Calculated properties

polar orthorhombic (Pca21) Hf0.5Zr0.5O2 with Si on 6.25% of the cation sites, clamped to the polar phase's (001) plane at +1% biaxial strain, in its own lowest orientation, one quasi-random Hf15Zr15Si2O64 cell
functional: LDA
remark: not checked against measurements
energy with respect to the monoclinic-phase film: 43.6 meV per formula unit